trigonal CaTlSbCl6 (P312) by SevenNet-l3i5 (machine-learned potential) -> elastic tensor component C44 3.60 GPa, νH 0.374, longitudinal wave speed cL in a polycrystal 2.312 km/s, speed of sound (shear waves, polycrystal) 1.038 km/s, elastic Debye temperature θD 107.4 K